With HSE06 hybrid DFT, we obtain for a S–Ni defect pair (S_{Si}–Ni_{i}) in Si-I (charge +1, spin 1/2, about C1 symmetry, nucleus: Si with 4 Si at 2.34 to 2.35 Å, 5.23 Å from the atom with the most spin) a site spin magnetisation (Voronoi-cell integration) of 0.017 electrons, a Ns↑ − Ns↓ in the atom's PAW sphere of 0.002 electrons, a p-projected spin magnetization within the atom's PAW sphere of 0.003 electrons and a d contribution to the site's PAW-sphere spin magnetisation of 0.001 electrons.
Calculations on a La–Sr defect pair (La_{Zr}–Sr_{Hf}) in ordered Hf0.5Zr0.5O2 (Pc) (polar orthorhombic phase, Hf and Zr in alternate (001) planes, charge 0, spin 1/2, about C1 symmetry, nucleus: La with 8 O at 2.20 to 2.91 Å, part of the defect, 4.7 Å from the atom with the most spin) with DD-PBE0 on HSE06 geometries (remark: the defect's images may have set the spin's place) yield a site spin magnetisation (Voronoi-cell integration) of 0.007 electrons.
With DD-PBE0 on HSE06 geometries, we obtain for substitutional Co on the Sn site in rutile SnO2 (P42/mnm) (charge +1, spin 1, about C2v symmetry, nucleus: Sn with 6 O at 2.03 to 2.28 Å, 3.92 Å from the atom with the most spin, mean of 2 alike) (remark: the ground state is unsure) a site spin magnetisation (Voronoi-cell integration) of -0.005 electrons.
Calculations on a Ca–Ti defect pair (Ca_{Al}–Ti_{Al}) in w-AlN (charge -1, spin 1/2, about Cs symmetry, nucleus: N with 3 Al at 1.86 to 1.87 Å and 1 Ti at 2.05 Å, 2.05 Å from the atom with the most spin) with r2SCAN on HSE06 geometries yield a site spin magnetisation (Voronoi-cell integration) of 0.032 electrons.
Calculations on a La–Si defect pair (La_{Hf}–Si_{Hf}) in Hf1 O2 (Pca21) (charge 0, spin 1/2, about C1 symmetry, nucleus: Hf with 7 O at 2.06 to 2.20 Å, 2.14 Å from the atom with the most spin) with PBEsol on HSE06 geometries (remark: a lower, rearranged state exists; the electron may be partly the host's own) yield a site spin magnetisation (Voronoi-cell integration) of -0.007 electrons.
Calculations on substitutional Ag on the Si site in 3C-SiC (3C polytype, charge +1, spin 1, about C3v symmetry, nucleus: Si with 4 C at 1.85 to 1.88 Å, 1.85 Å from the atom with the most spin, mean of 6 alike) with PBEsol on HSE06 geometries yield a site spin magnetisation (Voronoi-cell integration) of 0.016 electrons.
With r2SCAN on HSE06 geometries, we obtain for Ga on Ge's site next to N on Ge's site in diamond-cubic Ge (Fd-3m) (at the measured lattice, charge -1, spin 1/2, about C3v symmetry, nucleus: Ge with 4 Ge at 2.45 to 2.46 Å, 9.67 Å from the atom with the most spin, mean of 3 alike) (remark: the cell is far too small for this state; sensitive to the k-mesh) a site spin magnetisation (Voronoi-cell integration) of 0.004 electrons.
With HSE06 hybrid DFT, we obtain for Ca on Y's site next to N on O's site in cubic Y2O3 (Ia-3) (charge +1, spin 1/2, on the Y site with 6 O at a mean 2.28 Å, about C1 symmetry, nucleus: Y with 6 O at 2.24 to 2.35 Å, 5.01 Å from the atom with the most spin) a site spin magnetisation (Voronoi-cell integration) of 0.001 electrons, a p-projected spin magnetization within the atom's PAW sphere of 0.001 electrons and a d contribution to the site's PAW-sphere spin magnetisation of 0.001 electrons.